[rev-vdW-DF2] bare GaN(10-10), ordered monolayer of the phosphonic acid C12H27O3P (R-PO(OH)2 → RPO3H* + H*, R = dodecyl, H* on a surface anion), 2.43 molecules per nm², 2 per cell (remark: protons moved, so the layer isn't quite the equation's product): number of gauche defects in the chains = 1 per cell, average number of molecule–surface bonds = 2 per molecule, average distance from the adsorbate's O to the surface Ga atoms it is bonded to = 1.86 Å
[rev-vdW-DF2] clean (110) facet of RuO2, ordered monolayer of the amine C4H11N (R-NH2 → RNH2*, R = butyl), 2.55 molecules/nm², 1 per cell (remark: r2SCAN+rVV10's magnetism here may be an artefact; without spin, though the layer may be magnetic): number of gauche defects in the chains = 0 per cell, average number of molecule–surface bonds = 1 per molecule, molecule–substrate bond length d(N–Ru) = 2.15 Å
[rev-vdW-DF2] bare (110)-oriented copper surface, ordered monolayer of the carboxylic acid C13H26O2 (R-COOH → RCOO* + ½ H2, R = dodecyl), 5.58 molecules/nm², 1 per cell: number of gauche defects in the chains = 0 per cell, average number of molecule–surface bonds = 2 per molecule, average distance from the adsorbate's O to the surface Cu atoms it is bonded to = 1.94 Å
[rev-vdW-DF2] bare (0001)-oriented ruthenium surface, ordered monolayer of the alkyne C12H5F17 (R-C≡CH → RCC* + ½ H2, R = 1H,1H,2H,2H-perfluorodecyl), 2.27 molecules/nm², 1 per cell: number of gauche defects in the chains = 0 per cell, average number of molecule–surface bonds = 6 per molecule, average distance from the adsorbate's C to the surface Ru atoms it is bonded to = 2.17 Å
[rev-vdW-DF2] bare (111)-oriented iridium surface, ordered monolayer of the alcohol C4H10O (R-OH → RO* + ½ H2, R = butyl), 4.49 molecules/nm², 2 per cell: number of gauche defects in the chains = 0 per cell, average number of molecule–surface bonds = 1 per molecule, average distance from the adsorbate's O to the surface Ir atoms it is bonded to = 2.02 Å